Simulation summary

| crystal | space group | system | theory | result |
|---|---|---|---|---|
| Al5 La3 Ni1 | P31m | Si_{Al} defect (9-fold site), 1/15 substitution | SevenNet-l3i5 (machine-learned potential) | substitution energy -0.7 eV |
| VPd3 | Pm-3m | (111) surface, 11.1 Å film | r2SCAN meta-GGA | spin polarization around the Fermi energy 55.44 %; maximum local spin moment 2.138 Bohr magnetons |
| Heusler MnCo2Si | Fm-3m | Pd substituting for Si, 1 in 8 | PBEsol+DMFT | maximum PM-phase persistent d-shell moment 3.367 Bohr magnetons; largest instantaneous d-shell moment m_inst 3.557 Bohr magnetons |
| ZrNiGa | P-62m | (10-10) surface, 11.8 Å film | HSE06 hybrid DFT | work function 3.8 eV |
| Bi1 Se5 Y6 | C2/m | Te_{Se} defect (site 2 of 3), 1/15 substitution | DFT (PBEsol) | mean density of states in a window of roughly ±0.4 eV centred on E_F 0.456 states/eV per atom |
| Al6 Co1 Ni4 Rh1 | Pmm2 | V_{Ni} (q = 0) defect (site 4 of 4), 24-atom supercell | DFT-LDA | mean density of states in a window of roughly ±0.4 eV centred on E_F 0.476 states/eV per atom; maximum local spin moment 0.009 Bohr magnetons |
| Sc12Ir2TeSe3 | P-6 | - | PET-OMAD-S (machine-learned potential) | ΔE_f -1.0 eV per atom |
| CaPdAl2Si | Fmm2 | - | PET-MAD-S 1.6 (machine-learned potential) | mean atomic volume 19 Å³/atom |